| compound | symmetry | system | functional | result |
|---|---|---|---|---|
| HfIn2Rh3 | Cmmm, No. 65 | - | BLYP | density of states within about 0.4 eV of the Fermi level 0.489 states/eV per atom |
| CaNi4Sb2 | P42/mnm, No. 136 | V_Ca^{0} defect, 28-atom simulation cell | SOGGA11 | density of states within about 0.4 eV of the Fermi level 0.883 states/eV per atom |
| MoS3Se7Ta4 | Cm, No. 8 | Sb_S defect (site 1 of 3), 1 out of 9 | LDA | density of states within about 0.4 eV of the Fermi level 0.556 states/eV per atom |
| Co5Nb | C2/c, No. 15 | - | PBEsol | density of states within about 0.4 eV of the Fermi level 1.237 states/eV per atom; spin polarisation near the Fermi level -33.95 %; largest spin moment on one atom 1.138 μB |
| 4H-elemental silver | - | Ga_Ag defect (site 2 of 2), 25% Ga substitution | HSE06 | density of states within about 0.4 eV of the Fermi level 0.224 states/eV per atom |
| ZrTiN2 | P4mm | C substituting for N (site 1 of 8), 12.5% C | r²SCAN | density of states within about 0.4 eV of the Fermi level 0.397 states/eV per atom |
| TiCr2 | Fd-3m | Mo substituting for Ti, 1 in 8 | MS0 | density of states within about 0.4 eV of the Fermi level 0.611 states/eV per atom |
| Cl2CuFK | I4/mcm, No. 140 | Se_Cl defect, 1 out of 12 | LDA | density of states within about 0.4 eV of the Fermi level 0.364 states/eV per atom |